Computed values

Formula	Space group	Case	Theory	Lowest zone-center optical phonon frequency (negative if imaginary) [cm-1]
rhombohedral Zn2GaBiO6	R3, No. 146	-	DFT-r2SCAN	108.7
rhombohedral B5PAsSb3	R3m, No. 160	biaxial ε_∥ = +0.75%, (10-10) plane	DFT-PBEsol	69.18
chalcopyrite CdSiAs2	I-42d	-	DFT-PBEsol	44.87
Mg2NiN2	C2/m	+3% biaxial strain in the (001) plane	PET-MAD-S 1.6 (machine-learned potential)	131.6
monoclinic CsI2	C2/m, No. 12	-	PET-OMat-S (machine-learned potential)	11.70
B2 CoGa	Pm-3m	+4.5% shear strain between [001] and [110]	DFT-PBEsol	215.9
antiperovskite Sr3SnO	Pm-3m	+1.2% biaxial strain in the (001) plane	DFT-PBEsol	79.78
hexagonal F (fluorine)	P63/m, No. 176	under 1 GPa	DFT (LDA)	-132.3